First-principles data

hexagonal Sb (P6_3/mmc, hexagonal) was studied in r2SCAN meta-GGA (remark: doubtful), where its density of states within about 0.2 eV of the Fermi energy equals 0.439 states/eV per atom and its ΔE relative to Pm-3m equals 117.1 meV/atom.
Within r2SCAN meta-GGA, tetragonal ZrNbCN (P4/mmm, tetragonal) (-1.5% uniaxial strain along [001], other dimensions held) is found to have a density of states within about 0.2 eV of the Fermi energy of 0.352 states/eV per atom, a Fermi velocity averaged over the Fermi surface of 8.116 10⁵ m/s, an elastic strain energy of 6.046 meV/atom and a uniaxial stress σ (positive in tension) of -10.97 GPa.
hexagonal Cu6Ir3Pt (P-6m2, hexagonal) (-2.4% biaxial strain in the (0001) plane) was studied in PW91, where its density of states within about 0.2 eV of the Fermi energy equals 0.867 states/eV per atom.
Within DFT-LDA, tetragonal Mg2Co3Pd3C2 (P-4m2, tetragonal) is found to have a density of states within about 0.2 eV of the Fermi energy of 0.593 states/eV per atom.
Within r2SCAN meta-GGA, tetragonal ZrTaC2 (P4/mmm, tetragonal) is found to have a density of states within about 0.2 eV of the Fermi energy of 0.269 states/eV per atom, a Fermi velocity averaged over the Fermi surface of 8.059 10⁵ m/s, a VRH shear modulus G of 205.0 GPa, a Young's modulus (Voigt–Reuss–Hill average) of 495.1 GPa, an elastic tensor component C11 of 542.2 GPa and an elastic tensor component C12 of 177.6 GPa.
Within rev-vdW-DF2, monoclinic MnFeP2S6 (C2, monoclinic) (+0.75% uniaxial strain along [010]) is found to have a density of states within about 0.2 eV of the Fermi energy of 0.716 states/eV per atom, a DOS spin polarization near E_F of -4.59 %, a largest atomic spin magnetic moment of 3.889 μ_B, an elastic strain energy of 0.227 meV/atom and a uniaxial stress σ (positive in tension) of 0.552 GPa.
Within PBE+D3(BJ), rhombohedral Hg2PBr (R3m, rhombohedral) is found to have a density of states within about 0.2 eV of the Fermi energy of 0.129 states/eV per atom.
Zn4ZrSb2As2 (P4/mmm) was studied in DFT (PBE), where its density of states within about 0.2 eV of the Fermi energy equals 0.303 states/eV per atom.
Within LAK, rutile VO2 (P4_2/mnm, tetragonal) is found to have a density of states within about 0.2 eV of the Fermi energy of 0.794 states/eV per atom.
trigonal CSi5 (P3m1, trigonal) was studied in revPBE, where its density of states within about 0.2 eV of the Fermi energy equals 0.090 states/eV per atom.
B2NAs (R3m) was studied in DFT (PBE), where its density of states within about 0.2 eV of the Fermi energy equals 0.030 states/eV per atom.
Within RPBE, ReNiBi (F-43m) is found to have a density of states within about 0.2 eV of the Fermi energy of 0.885 states/eV per atom, a Fermi velocity averaged over the Fermi surface of 3.349 10⁵ m/s, a DOS spin polarization near E_F of -40.93 %, a VRH shear modulus G of 23.23 GPa, a Young's modulus (Voigt–Reuss–Hill average) of 65.28 GPa and an elastic tensor component C11 of 167.9 GPa.